| compound | symmetry | case | functional | remark | result |
|---|---|---|---|---|---|
| TaSTe | R3m | sheet, 1 layer | PBE+D3(BJ) | - | mean distance to the nearest neighbour 2.578 Å; height between the outermost atoms 3.363 Å; lattice constant a 3.495 Å |
| monoclinic ordered GeS0.2Se0.4Te0.4(010) surface | Cm | d_slab = 8.0 Å | revTPSS | - | computed band gap 0.53 eV |
| Pt3S2Se4 | C2/m | (010) surface, 16.7 Å film | LDA | - | work function 5.40 eV |
| trigonal ScAlSe3 | P3m1 | - | MACE-MPA-0+D3(BJ) (machine-learned potential) | without LO-TO splitting | highest zone-center phonon frequency 438 cm-1 |
| trigonal BaGa2H2 | P-3m1 | point defect Al(Ga), 1-in-12 replacement | AM05 | - | density of states within about 0.4 eV of the Fermi level 0.073 states/eV per atom |
| monoclinic CrFeB8(110) surface | P2/m | d_slab = 5.0 Å | MACE-MPA-0 (machine-learned potential) | - | surface energy 1.97 J/m2 |
| Mn5Pt3Ni4 | Pm | - | LDA | not the ground state; doubtful | net magnetic moment 0.78 μB/atom |
| Zr3Se2S4 | - | nanosheet | PBE | - | ionization energy 6.13 eV |